Computed values

DFT (LDA) predicts that ZrTi2N3 (Immm) (remark: doubtful: it includes the strain energy of another functional's geometry) has an energy of mixing from ZrN and TiN in the Fm-3m structure of 61.65 meV/atom.